Calculated properties

Ti5Pd5Cu2 (C2/m)
functional: r²SCAN
absorption of a small sphere in water (400 to 700 nm): 13 μm²/μm³
absorption of a small sphere in water (700 to 1350 nm): 4.6 μm²/μm³

Mg5Pd6Sn (Cmmm)
functional: r²SCAN
absorption of a small sphere in water (400 to 700 nm): 34 μm²/μm³
absorption of a small sphere in water (700 to 1350 nm): 2.7 μm²/μm³

Zn9Mg2Y (R-3m, #166)
functional: r²SCAN
absorption of a small sphere in water (400 to 700 nm): 9.7 μm²/μm³
absorption of a small sphere in water (700 to 1350 nm): 3.6 μm²/μm³

Zn3CaGe2 (C2/m, #12)
functional: r²SCAN
absorption of a small sphere in water (400 to 700 nm): 8.9 μm²/μm³
absorption of a small sphere in water (700 to 1350 nm): 3.9 μm²/μm³

Fe4Ta3Ti (P4/mmm, #123)
functional: r²SCAN
absorption of a small sphere in water (400 to 700 nm): 10 μm²/μm³
absorption of a small sphere in water (700 to 1350 nm): 4.7 μm²/μm³

Zn4CaSr (Imm2, #44)
functional: r²SCAN
absorption of a small sphere in water (400 to 700 nm): 21 μm²/μm³
absorption of a small sphere in water (700 to 1350 nm): 5.7 μm²/μm³

Sc6AsSe3S2 (C2/m, #12)
functional: r²SCAN
absorption of a small sphere in water (400 to 700 nm): 26 μm²/μm³
absorption of a small sphere in water (700 to 1350 nm): 12 μm²/μm³

Mn2ZnSe4 (Fd-3m, #227)
functional: r²SCAN
absorption of a small sphere in water (400 to 700 nm): 15 μm²/μm³
absorption of a small sphere in water (700 to 1350 nm): 17 μm²/μm³